Within r²SCAN, Nd1 Re4 Si2 (Cmmm, No. 65) is found to have an E_form of -0.47 eV/atom.
Within r2SCAN, for the best-conducting or the mean polarisation, Pt3Ga2Al3Si (Imm2) is found to have an energy of the lowest-lying plasmon mode for the most conducting or the mean polarization of 2.81 eV.